- Fe6PdNi5 (Cmmm), neutral interstitial O (O_i), supercell size: 36 atoms: r2SCAN (remark: doubtful) cell spin magnetic moment 63.7 μB
- CsCl2 (I4/mmm), neutral interstitial H (H_i), supercell size: 30 atoms: EV93 cell spin magnetic moment 1 μB
- GdH2O2Cl (P2_1/m), neutral Gd vacancy (V_Gd), supercell size: 24 atoms: r2SCAN cell spin magnetic moment 22 μB, largest single-site spin moment (m_max) 6.929 μB
- Bi2Si3O9 (P63/m), Rh substituting for Si, 1 in 6: LDA cell spin magnetic moment 1 μB, largest single-site spin moment (m_max) 0.516 μB
- Tl2CrFeF6 (I4/mmm), neutral interstitial Fe (Fe_i), supercell size: 30 atoms: r2SCAN cell spin magnetic moment 26 μB, largest single-site spin moment (m_max) 3.741 μB
- β-InSe, Re substituting for Se, 25% Re: rVV10 (remark: doubtful) cell spin magnetic moment 0.348 μB, largest single-site spin moment (m_max) 0.069 μB
- HfVCo4 (F-43m), neutral Co vacancy, 24-atom cell: PBEsol (remark: doubtful) cell spin magnetic moment 0.001 μB, largest single-site spin moment (m_max) 0.000 μB, spin polarization near the Fermi level -1.59 %
- Ni6CuGe (P-6m2), neutral Ni vacancy (V_Ni) (site 2 of 2), supercell size: 24 atoms: N12 (remark: doubtful) cell spin magnetic moment 2.586 μB
- Ga2S2Te (I41md), Ca substituting for Ga, 25% Ca: TASK cell spin magnetic moment 1 μB, largest single-site spin moment (m_max) 0.259 μB
- ordered GaP0.75Sb0.25 (P3m1), neutral P vacancy (V_P) (site 3 of 3), supercell size: 32 atoms: r2SCAN (remark: doubtful) cell spin magnetic moment 0.445 μB, largest single-site spin moment (m_max) 0.042 μB
- tetragonal silver indium sulfide, Sc substituting for Ag (Sc_Ag), 1 out of 8: r2SCAN (remark: doubtful: the moment doesn't fit the electron count, so bands are partly filled on this k-mesh) cell spin magnetic moment 0.886 μB, largest single-site spin moment (m_max) 0.277 μB
- Ag2ZnSnS4 (silver zinc tin sulfide) (I-42m), Ta substituting for Sn (Ta_Sn), 1 out of 4: PBEsol (remark: doubtful) cell spin magnetic moment 0.482 μB, largest single-site spin moment (m_max) 0.253 μB
- Sr3Ti2SnO9 (P-3m1), neutral Ti-on-Sr antisite (Ti_Sr) (site 1 of 2), supercell size: 30 atoms: r2SCAN-L cell spin magnetic moment 2 μB, largest single-site spin moment (m_max) 1.474 μB
- tetragonal perovskite potassium niobate, Eu substituting for K (Eu_K), 16.7% Eu doping: HSE06 (remark: doubtful) cell spin magnetic moment 6.75 μB, largest single-site spin moment (m_max) 6.848 μB
- PdGeS3, Au substituting for Pd (Au_Pd) in a sheet, 1 out of 4: r2SCAN (remark: doubtful) cell spin magnetic moment 0.000 μB, largest single-site spin moment (m_max) 0.000 μB
- Mn2PtNi5 (Pbam), Ga substituting for Pt (Ga_Pt), 1 out of 4: PBEsol (remark: doubtful) cell spin magnetic moment 36.2 μB